- Mo(110) surface with a 1/2 ML (2×1) oxygen overlayer in threefold sites, surface Mo atom (bonded to O and 10 Mo, and to Cl of the adsorbate; 1.1 Å below the adsorbate-free surface's top heavy atom; one of 2 alike) beside reacted SiCl4 (split into Cl3Si (on O) and Cl (on Mo)), coverage 0.89 × 10¹⁴ cm⁻²: r2SCAN on r2SCAN+rVV10 geometries (remark: other products may be lower) ground-state Bader charge of Mo 0.49 e, q<sub>Bader</sub>(Mo) with the core hole (hole charge included) 0.05 e